Calculated properties

Q: What does DFT (r2SCAN) give for Mn3PtC [P-4m2]?
A: The C33 is 318.7 GPa, the C44 is 84.22 GPa, the frequency of the highest optical mode at Γ in the computed cell is 674.0 cm^-1, the largest on-site spin moment is 3.291 μ_B, the VRH Poisson's ratio is 0.241 and the longitudinal sound speed in the polycrystalline material is 5.187 km s⁻¹.

Q: What does r2SCAN+D4 give for AsP3O4F4 [P1]?
A: The V/N is 15.9 Å³/atom.

Task: estimate the DFT (r2SCAN) result for W2RuPt3Ni2 [Fmmm].
Answer: formation energy per atom -0.03 eV per atom

Q: What does HSEsol give for YAu2Ge2 [I4/mmm] (pressurized to 6 GPa)?
A: The calculated bandgap energy is 0.00 eV.